- a-InGaZnO4 obtained at a quenching rate of 270 K ps⁻¹, O atom (of a hydroxyl; neighbours Zn at 2.09 Å (which has 4 O), In at 2.18 Å (5 O), In at 2.23 Å (5 O); H at 1.027 Å; 1.03 Å from the defect) at interstitial H (charge +1; as a hydroxyl; nearest metals In at 2.4 Å, In at 2.6 Å, Zn at 2.8 Å, Zn at 2.8 Å and Ga at 2.8 Å): LAK with a full core hole on r2SCAN geometries (remark: such values missed their lab check; a learned potential made the glass) shift of the onset of the O K-edge absorption (relative to the same atom without the defect) 1.92 eV, shift of the centroid of the O K-edge absorption (relative to the same atom without the defect) 0.95 eV